When GeO8SiSn2 (C2) (-0.5% biaxial strain in the (001) plane) is calculated with DFT-PBEsol, the longest distance from Si to its first shell of neighbours is 1.640 Å and the strain normal to the (001) plane is 0.205 %. We ran DFT-PBEsol on GeSiO4 (Cmmm) (-1.5% uniaxial strain along [100]) and found that its longest distance from Si to its first shell of neighbours is 1.806 Å and its mean transverse strain is 0.208 %. When GePd2Pt2Si3 (Pm) (-0.5% biaxial strain in the (001) plane) is calculated with DFT-PBE, the longest distance from Si to its first shell of neighbours is 2.893 Å and the strain normal to the (001) plane is 0.566 %. We ran DFT-PBEsol on Ge3Ni4Si (Pm) (-0.8% biaxial strain in the (100) plane) and found that its longest distance from Si to its first shell of neighbours is 2.416 Å and its strain normal to the (100) plane is 1.028 %. We ran DFT-PBE on NiSi4Ti3 (Pmc2_1) (+0.5% biaxial strain in the (001) plane) and found that its longest distance from Si to its first shell of neighbours is 2.786 Å and its strain normal to the (001) plane is -0.594 %. We ran DFT-PBEsol on SiGe (Iba2) (+2.4% biaxial strain in the (001) plane) and found that its longest distance from Si to its first shell of neighbours is 2.464 Å and its strain normal to the (001) plane is -1.301 %. We ran DFT-PBE on GeHfSi3Ti3 (Pm) (-1% uniaxial strain along [001]) and found that its longest distance from Si to its first shell of neighbours is 2.860 Å and its mean transverse strain is 0.287 %. We ran DFT (r2SCAN) on IrSi4Ti3 (Pm) (-0.75% uniaxial strain along [100]) and found that its longest distance from Si to its first shell of neighbours is 2.723 Å and its mean transverse strain is 0.238 %.